DFT results

Task: estimate the hybrid DFT (HSE06) result for Li2ZnC2O6 [P-1, no. 2].
Answer: calculated min. direct gap 7.04 eV